Computed values

Q: What does r²SCAN give for the (0001) surface of Sr2Ca2Zn3 (R-3m) (8.8 Å film)?
A: The surface energy is 0.30 J/m2.

Task: estimate the optPBE-vdW result for the (1 0 0) surface of tetragonal GaIr₂Ti (I4/mmm) (6.1 Å film) (remark: doubtful: it includes the strain energy of another functional's geometry).
Answer: surface energy 2.38 J/m2

Task: estimate the r²SCAN result for a neutral missing ytterbium atom (V_Yb) in trigonal Al₂Ge₂Yb (P3̄m1) (30-atom cell, from the pure elements) (remark: doubtful).
Answer: formation energy 3.04 eV

Q: What does r²SCAN+rVV10 give for a sheet of PbBi2S4 (R-3m) (2 layers)?
A: The mean distance to the nearest neighbour is 2.821 Å, the height between the outermost atoms is 22.92 Å and the mean spacing of the layers is 12.85 Å.

Q: What does r²SCAN+D3(BJ) give for a sheet of Ta2Mo3S5Se5 (Cm) (1 layer)?
A: The cleavage energy is 0.48 J/m2.

Task: estimate the r²SCAN result for the (0 1 0) surface of orthorhombic Ge₄ScTi (Amm2) (5.6 Å film).
Answer: work function 4.37 eV

In experiments on undoped La3O7Ta (orthorhombic weberite, Cmcm), the band gap is 4.6 eV.
Q: What does HSE06 give for chlorine replacing oxygen (Cl_O) (site 6 of 7) in triclinic La₃O₇Ta (P1̄) (1 in 28)?
A: The theoretical widest gap near the Fermi level is 3.765 eV, the theoretical gap between filled and empty levels is 1.592 eV, the net spin moment of the cell is 1 μB and the largest spin moment on one atom is 0.345 μB.

Task: estimate the r²SCAN result for the (0 0 1) surface of tetragonal Rb (I4/mmm) (10.7 Å film).
Answer: surface energy 0.10 J/m2